Simulation summary

tetragonal MgY2Cu2 intermetallic [P4/mbm], (100) facet, 3.8 Å film by LDA (remark: doubtful) -> DOS near EF (about ±0.2 eV) 0.937 states/eV per atom
Sr2SiO4 [Fddd], (001) surface, 12.9 Å film by HISS -> calculated band gap Eg 5.73 eV
orthorhombic Ru2PtAl3 intermetallic [Cmmm], neutral N interstitial, 24-atom cell by PBEsol -> DOS near EF (about ±0.4 eV) 0.167 states/eV per atom
orthorhombic perovskite ScAlO3, Te substituting for Al, 1 in 8 by r2SCAN+rVV10 -> total magnetic moment per cell 1 μ_B, maximum local spin moment 0.163 μ_B
monoclinic barium silver iodide BaAgI3 [C2/m] by HSE06 -> ΔHf -1.43 eV/atom
monoclinic Hf2Mo4CN5 [C2], neutral N vacancy (site 2 of 3), 36-atom cell, from the pure elements by PET-MAD-S 1.6 (machine-learned potential) -> E_f 2.97 eV
tetragonal Mg2TiAu3 intermetallic [P4/mmm], (110) facet, 4.5 Å film by PBEsol -> DOS near EF (about ±0.2 eV) 0.820 states/eV per atom, near-EF spin polarization 19.80 %, maximum local spin moment 0.742 μ_B
PbSnO3 [R-3], (11-20) surface, 8.2 Å film by LDA -> electron affinity 3.80 eV